Computed values

Within r²SCAN+rVV10 shifted to the HSE06 gap, triclinic C₁₄H₁₁CdClN₄S [P1̄, #2] is found to have a refractive index at 589 nm in a direction 39° from the a axis of 1.63, a n(589 nm, E nearly ⊥ ac) of 2.04 and a n(589 nm) at 16° from c of 2.44. hexagonal AgLuO₂ [P6₃/mmc, #194] was studied in r²SCAN shifted to the HSE06 gap, where its index of refraction at 589 nm for light polarized perpendicular to the c-axis equals 2.20 and its refractive index for 589 nm light polarised parallel to the c-axis equals 2.11. trigonal LuRb₂S₄Sc [P3̄m1, #164] was studied in r²SCAN+rVV10 shifted to the HSE06 gap, where its index of refraction at 589 nm for light polarized perpendicular to the c-axis equals 2.33 and its refractive index for 589 nm light polarised parallel to the c-axis equals 2.21. Within r²SCAN shifted to the HSE06 gap, monoclinic BiClCrO₄ [C2/m, #12] is found to have a refractive index nb at 589 nm of 2.28, a n(589 nm) at 3° from c of 2.45 and a refractive index at 589 nm nearly parallel to a* of 2.48. Within r²SCAN+rVV10 shifted to the HSE06 gap, monoclinic PaPu₂Rb₂Se₆ [C2/m, #12] is found to have a refractive index at 589 nm approximately along c* of 2.06, a refractive index nb at 589 nm of 2.36 and a refractive index at 589 nm in a direction 3° from the a axis of 2.62. Cs3Y3PuO8 [R-3m] was studied in r²SCAN shifted to the HSE06 gap, where its index of refraction at 589 nm for light polarized perpendicular to the c-axis equals 1.87 and its refractive index for 589 nm light polarised parallel to the c-axis equals 1.78. orthorhombic Bi₂OSe₂ [Ibam, #72] was studied in r²SCAN shifted to the HSE06 gap with spin–orbit coupling, where its RI at 589 nm (along a) equals 4.30, its refractive index nb at 589 nm equals 5.62 and its refractive index for 589 nm light polarised parallel to the c-axis equals 4.60. triclinic C₁₁H₆Cl₂FN [P1̄, #2] was studied in r²SCAN+rVV10 shifted to the HSE06 gap, where its refractive index at 589 nm in a direction 10° from the a axis equals 1.61, its refractive index at 589 nm approximately along c* equals 1.96 and its refractive index n at 11° from [010] (λ = 589 nm) equals 2.08. Within r²SCAN shifted to the HSE06 gap, Rb3Na2PbF9 [P-3m1] is found to have an index of refraction at 589 nm for light polarized perpendicular to the c-axis of 1.47 and a refractive index for 589 nm light polarised parallel to the c-axis of 1.49. Within r²SCAN+rVV10 shifted to the HSE06 gap, monoclinic Br₁₂Pb₅Sn [C2/m, #12] is found to have a refractive index along c* at a wavelength of 589 nm of 2.26, a RI at 589 nm (along a) of 2.35 and a refractive index nb at 589 nm of 2.35. monoclinic F₅FeSr [P2₁/c, #14] was studied in r²SCAN+U shifted to the HSE06 gap, where its refractive index for 589 nm light polarised parallel to the c-axis equals 1.54, its refractive index nb at 589 nm equals 1.54 and its refractive index n at 589 nm for polarisation normal to (100) equals 1.57. hexagonal AlCa₃Na₃Sb₄ [P6₃mc, #186] was studied in r²SCAN+rVV10 shifted to the HSE06 gap, where its index of refraction at 589 nm for light polarized perpendicular to the c-axis equals 3.52 and its refractive index for 589 nm light polarised parallel to the c-axis equals 3.40. triclinic C₂₈H₃₄CoN₄O₁₂ [P1̄, #2] was studied in r²SCAN+rVV10 shifted to the HSE06 gap, where its n(589 nm) at 23° from c equals 1.60, its refractive index at 589 nm in a direction 10° from the a axis equals 1.67 and its refractive index n at 37° from [010] (λ = 589 nm) equals 1.87. Within r²SCAN shifted to the HSE06 gap, tetragonal HgKO₂Rb [I4mm, #107] is found to have an index of refraction at 589 nm for light polarized perpendicular to the c-axis of 1.70 and a refractive index for 589 nm light polarised parallel to the c-axis of 2.09. Within r²SCAN+rVV10 shifted to the HSE06 gap, trigonal Cl₆NaSmSr [P3̄1c, #163] is found to have an index of refraction at 589 nm for light polarized perpendicular to the c-axis of 1.70 and a refractive index for 589 nm light polarised parallel to the c-axis of 1.69. monoclinic Br₆Cs₂Li₂Pb [C2/m, #12] was studied in r²SCAN shifted to the HSE06 gap with spin–orbit coupling, where its refractive index at 589 nm in a direction 9° from the a axis equals 1.84, its refractive index nb at 589 nm equals 1.85 and its refractive index at 589 nm approximately along c* equals 1.90. orthorhombic FOY [Pnma, #62] was studied in r²SCAN shifted to the HSE06 gap, where its RI at 589 nm (along a) equals 1.72, its refractive index nb at 589 nm equals 1.78 and its refractive index for 589 nm light polarised parallel to the c-axis equals 1.80. In experiments on FOY (orthorhombic), the refractive index is 1.76 (at 589 nm). Within r²SCAN+U shifted to the HSE06 gap, Bi2Fe2Ga2O9 [Pbam] is found to have a RI at 589 nm (along a) of 2.16, a refractive index nb at 589 nm of 2.18 and a refractive index for 589 nm light polarised parallel to the c-axis of 2.16. La2CoMnO6 [C2/m] was studied in r²SCAN+U shifted to the HSE06 gap, where its refractive index n at 589 nm for polarisation normal to (100) equals 2.60, its refractive index nb at 589 nm equals 2.65 and its refractive index for 589 nm light polarised parallel to the c-axis equals 2.69. hexagonal Mo₃Se₂Te₄ [P6̄m2, #187] was studied in r²SCAN+rVV10 shifted to the HSE06 gap, where its index of refraction at 589 nm for light polarized perpendicular to the c-axis equals 5.34 and its refractive index for 589 nm light polarised parallel to the c-axis equals 3.82. Within r²SCAN+U shifted to the HSE06 gap, triclinic FeO₃Ti [P1, #1] is found to have a refractive index along c* at a wavelength of 589 nm of 2.37, a refractive index n at 33° from [010] (λ = 589 nm) of 2.52 and a refractive index at 589 nm in a direction 3° from the a axis of 2.53. orthorhombic S₅SnSr₂ [P2₁2₁2, #18] was studied in r²SCAN shifted to the HSE06 gap, where its RI at 589 nm (along a) equals 2.56, its refractive index nb at 589 nm equals 2.59 and its refractive index for 589 nm light polarised parallel to the c-axis equals 2.49. Within r²SCAN shifted to the HSE06 gap, type-V clathrate Si is found to have an index of refraction at 589 nm for light polarized perpendicular to the c-axis of 3.38 and a refractive index for 589 nm light polarised parallel to the c-axis of 3.40. When Si (Fd-3m) is measured, the refractive index is 3.42 (infrared) and the refractive index is 3.5 (mid-infrared). Within r²SCAN shifted to the HSE06 gap, orthorhombic CaGa₂Se₄ [Fddd, #70] is found to have a RI at 589 nm (along a) of 2.78, a refractive index nb at 589 nm of 2.58 and a refractive index for 589 nm light polarised parallel to the c-axis of 2.53. Within r²SCAN shifted to the HSE06 gap, orthorhombic Cs₂HNbO₄ [Cmc2₁, #36] is found to have a RI at 589 nm (along a) of 1.67, a refractive index nb at 589 nm of 1.67 and a refractive index for 589 nm light polarised parallel to the c-axis of 1.65. monoclinic BiSeTe [C2/m, #12] was studied in r²SCAN+rVV10 shifted to the HSE06 gap, where its refractive index at 589 nm in a direction 21° from the a axis equals 4.70, its refractive index nb at 589 nm equals 4.83 and its n(589 nm) at 54° from c equals 5.06. Within r²SCAN shifted to the HSE06 gap with spin–orbit coupling, monoclinic PbTe [Cm, #8] is found to have a refractive index nb at 589 nm of 4.60, a refractive index at 589 nm in a direction 31° from the a axis of 4.67 and a n(589 nm) at 58° from c of 5.04. As measured, PbTe (Fm-3m) has a refractive index of 5.48 (at 18520 nm). Within r²SCAN+rVV10 shifted to the HSE06 gap, monoclinic Br₈HgPb₄ [C2/m, #12] is found to have a n(589 nm) at 66° from c of 2.29, a refractive index nb at 589 nm of 2.33 and a refractive index at 589 nm in a direction 16° from the a axis of 2.35. Within r²SCAN+rVV10 shifted to the HSE06 gap, NaMgSbCl6 [P-31c] is found to have an index of refraction at 589 nm for light polarized perpendicular to the c-axis of 2.02 and a refractive index for 589 nm light polarised parallel to the c-axis of 1.97. orthorhombic HgKSe₂Tl [Pccm, #49] was studied in r²SCAN+rVV10 shifted to the HSE06 gap, where its RI at 589 nm (along a) equals 2.32, its refractive index nb at 589 nm equals 2.32 and its refractive index for 589 nm light polarised parallel to the c-axis equals 2.21. Within r²SCAN shifted to the HSE06 gap, monoclinic AtO₈S₂Tl [C2/m, #12] is found to have a refractive index at 589 nm nearly parallel to a* of 1.65, a refractive index nb at 589 nm of 1.91 and a n(589 nm) at 5° from c of 1.95. Within r²SCAN shifted to the HSE06 gap, rhombohedral B₆CdO₁₈Sr₆Zr [R3̄, #148] is found to have an index of refraction at 589 nm for light polarized perpendicular to the c-axis of 1.75 and a refractive index for 589 nm light polarised parallel to the c-axis of 1.77.